DFT (r2SCAN) gives Ag2MgIn2S5 in C222_1, #20 a ΔHf of -0.79 eV atom⁻¹.
DFT (r2SCAN) predicts that BaGeSi in P2_13, #198 has a crystallographic density Dx of 4.94 g/cm³, an energy above the convex hull of competing phases of 46 meV per atom and a cohesive energy (E_coh) of 4.03 eV atom⁻¹.
r2SCAN+rVV10 predicts that Cs8K8Pb15PdCl48 in P1, #1 has a calculated bandgap energy of 1.13 eV.
r2SCAN+rVV10, against HSE06's band edges predicts that a N-on-S substitution in ordered CdSe0.75S0.25 in Pmn2_1, #31 has a defect acceptor level above the valence band edge of 0.44 eV, an energy separation between the deepest defect level and the nearest band edge of 0.44 eV, a defect emission peak energy of 1.16 eV and a classical capture barrier of 2.61 eV.
DFT (r2SCAN) gives Ba8Nb7O24 in P3m1, #156 (remark: the magnetic order is undecided) a net magnetic moment μ of 0.01 μB/atom.
DFT (r2SCAN) predicts that Ti5S2 in C2/c, #15 has a V/N of 15.3 Å³/atom.
DFT (r2SCAN) predicts that the FeNi4 (121) surface in I4/m, #87 (remark: on (121), next to Fe and Ni) has a r2SCAN energy of H2O fragments coadsorbed on neighboring sites of -1.06 eV.
r2SCAN+rVV10 predicts that Mg2GaPN4 in Pmn2_1, #31 has a V/N of 10.9 Å³/atom.
DFT (r2SCAN) gives the Y2Nb2C3 (31-1) surface in C2/m, #12 a work function Φ of 3.34 eV.
DFT (r2SCAN) predicts that Sr3MnTi2O9 in P4/mmm, #123 has a V/N of 11.6 Å³/atom.
DFT (r2SCAN) predicts that Ga7Si8AsO28 in P1, #1 has a V/N of 11.1 Å³/atom.
r2SCAN+rVV10 gives GeB31N32 in Imm2, #44 a ΔHf of -1.29 eV atom⁻¹.